We ran CCSD(T)//ωB97X-D3(BJ) on the gas-phase dissociative electron attachment e⁻ + InMe3(PH3) → InMe3⁻ + PH3 (remark: not checked against measurements) and found that its thermodynamic threshold energy at 0 K is 0.02 eV. When the reaction C4H12NOSi* + H* → C4H13NOSi at a full inhibitor layer of bis(dimethylamino)dimethylsilane (bound by SiMe2(NMe2)2 + H* → SiC4H12N* + C2H7N; 2.3 per nm²) on hydroxylated monoclinic ZrO2(-111), with 4.5 bridging OH per nm² (1.33 nm² cell) is calculated with r²SCAN+rVV10 (remark: this method missed its lab check on layers' densities and losses), the activation energy barrier is 0.75 eV, the energy change of reaction, with the products still adsorbed is 0.75 eV, the overall reaction energy to the desorbed, non-interacting products is 2.51 eV and the energy of desorption of the volatile product is 1.76 eV. We ran r²SCAN+rVV10 on the ligand transfer F* + Hhfac → hfac* + HF, which hands hfac to a top Si atom (originally bonded to 3 O and 1 F) on am-SiO<sub>2</sub> with 4.1 F per nm² of surface (1.45 nm² cell) (remark: one patch of a glass that a learned potential made) and found that its O-Si separation at the saddle point (bond formed in the reaction) is 1.71 Å, its H-F separation at the saddle point (bond formed in the reaction) is 1.14 Å, its H-O separation at the saddle point (bond broken in the reaction) is 1.18 Å, its F-Si separation at the saddle point (bond broken in the reaction) is 1.95 Å and its lower bound on the imaginary frequency of the first-order saddle point is 148 cm-1. We ran r²SCAN-D4/SMD//B3LYP-D4 on the aqueous-phase hydrolysis of the Sc-O linkage by water in the Sc(OH)F(H<sub>2</sub>O)-OSc(OH)<sub>2</sub>(H<sub>2</sub>O) cluster representing Sc<sub>2</sub>O<sub>3</sub> (3 further explicit waters, in pure water, hydrolysis) (remark: this method missed its lab check; the change with temperature is unreliable; the metal has fewer neighbors than in many solids, so may react far more easily than its film; the metal may hold too few waters; ωB97M-V's barriers on metals are below measured ones; forms with a further bridge, which can be much lower, were left out) and found that its log10 k (Eyring, per bond, k in s⁻¹, 80 °C, pure water) is 7.0 and its log10 k (Eyring, per bond, k in s⁻¹, 160 °C, pure water) is 8.0. When the isolated neutral Ta–Re diatomic system (lowest electronic state found) is calculated with scalar-relativistic r²SCAN, the energy of the HOMO with the atoms 1 Å apart is -3.36 eV, the energy of the HOMO with the atoms 1.1 Å apart is -3.43 eV, the energy of the HOMO with the atoms 1.2 Å apart is -3.52 eV, the energy of the HOMO with the atoms 1.3 Å apart is -3.68 eV, the energy of the HOMO with the atoms 1.4 Å apart is -3.87 eV and the energy of the HOMO with the atoms 1.5 Å apart is -4.10 eV. When the HF-assisted hydrolysis of the Si–F bond in Si(OH)<sub>3</sub>-F in aqueous solution (3 further explicit waters, etchant at 1 mol/L, associative path) is calculated with B3LYP-D4/C-PCM (remark: this method missed its lab check), the G(top) − G(bottom) at 25 °C for the two points that set the ωB97M-V barrier is 71.6 kJ/mol. We ran ωB97M-V//ωB97X-D3(BJ) on gaseous TiH3Cl (name: chlorotrihydridotitanium) and found that its energy change on relaxation and rearrangement of the cation after vertical ionization is -3.91 eV and its anion relaxation energy (E<sub>relaxed</sub> − E<sub>neutral</sub> geometry) is -0.35 eV. When antipolar orthorhombic ZrO<sub>2</sub> (Pbca) with 12.5% of the cations replaced by Ta and 6.25% of the anions by N (stress-free, one quasi-random Zr28Ta4O60N4 cell) is calculated with HSE06 on r²SCAN+rVV10 geometries (remark: not checked against measurements), the highest occupied state relative to that of the ferroelectric Pca2_1 phase (anion alignment) is 0.17 eV and the conduction-band-minimum shift from the polar Pca21 phase's value, anion-aligned is -0.15 eV.